First-principles data

1. ZrRhZnIn (F-43m): PBEsol elastic constant C44 69.23 GPa, Poisson's ratio from the Hill-averaged bulk and shear moduli 0.393
2. Rb4IrO4 (I4/m): PBEsol (remark: not the ground state) elastic constant C44 5.65 GPa, maximum spin magnetic moment on a single atom 1.285 μ_B, Poisson's ratio from the Hill-averaged bulk and shear moduli 0.323, longitudinal acoustic velocity (polycrystalline average) 2.705 km/s, speed of sound (shear waves, polycrystal) 1.383 km/s, Debye temperature ΘD from the average sound velocity 168.2 K
3. CsTlZn2Sb2 (P-3m1): PET-OMat-S (machine-learned potential) elastic constant C44 10.78 GPa, Poisson's ratio from the Hill-averaged bulk and shear moduli 0.233, longitudinal acoustic velocity (polycrystalline average) 2.693 km/s, speed of sound (shear waves, polycrystal) 1.589 km/s, Debye temperature ΘD from the average sound velocity 161.5 K
4. NiAgCu4 (P-3m1): EAM (force field) elastic constant C44 25.14 GPa, Poisson's ratio from the Hill-averaged bulk and shear moduli 0.385, longitudinal acoustic velocity (polycrystalline average) 4.160 km/s, speed of sound (shear waves, polycrystal) 1.796 km/s, Debye temperature ΘD from the average sound velocity 257.9 K
5. D022 WNi3: MEAM (force field) elastic constant C44 143.9 GPa, Poisson's ratio from the Hill-averaged bulk and shear moduli 0.364, longitudinal acoustic velocity (polycrystalline average) 5.933 km/s, speed of sound (shear waves, polycrystal) 2.743 km/s, Debye temperature ΘD from the average sound velocity 403.8 K
6. Ir3PtGa4 (P4/mmm): MACE-MPA-0 (machine-learned potential) elastic constant C44 31.19 GPa, Poisson's ratio from the Hill-averaged bulk and shear moduli 0.404, longitudinal acoustic velocity (polycrystalline average) 4.431 km/s, speed of sound (shear waves, polycrystal) 1.776 km/s, Debye temperature ΘD from the average sound velocity 246.0 K
7. Fe6Al2B (P-62m): MACE-MPA-0 (machine-learned potential) elastic constant C44 96.55 GPa, Poisson's ratio from the Hill-averaged bulk and shear moduli 0.317, longitudinal acoustic velocity (polycrystalline average) 6.146 km/s, speed of sound (shear waves, polycrystal) 3.182 km/s, Debye temperature ΘD from the average sound velocity 470.9 K
8. Ru2Co3Cu5 (P-6m2): PET-OMat-S (machine-learned potential) elastic constant C44 62.48 GPa, Poisson's ratio from the Hill-averaged bulk and shear moduli 0.297
9. MoNi3 (P63/mmc): SevenNet-l3i5 (machine-learned potential) elastic constant C44 42.93 GPa, Poisson's ratio from the Hill-averaged bulk and shear moduli 0.417, longitudinal acoustic velocity (polycrystalline average) 5.431 km/s, speed of sound (shear waves, polycrystal) 2.047 km/s, Debye temperature ΘD from the average sound velocity 303.0 K
10. In4GaAs4Sb (I-4m2): MACE-MPA-0 (machine-learned potential) elastic constant C44 30.01 GPa, Poisson's ratio from the Hill-averaged bulk and shear moduli 0.318, hardness (Vickers, empirical estimate) 3.126 GPa, longitudinal acoustic velocity (polycrystalline average) 3.824 km/s, speed of sound (shear waves, polycrystal) 1.975 km/s, Debye temperature ΘD from the average sound velocity 212.5 K
11. La2Zn3AlGe4 (P-4m2): PET-MAD-S 1.6 (machine-learned potential) elastic constant C44 37.19 GPa, Poisson's ratio from the Hill-averaged bulk and shear moduli 0.367
12. WMo6 (I4/mmm): EAM (force field) elastic constant C44 118.2 GPa, Poisson's ratio from the Hill-averaged bulk and shear moduli 0.300, longitudinal acoustic velocity (polycrystalline average) 6.235 km/s, speed of sound (shear waves, polycrystal) 3.333 km/s, Debye temperature ΘD from the average sound velocity 442.6 K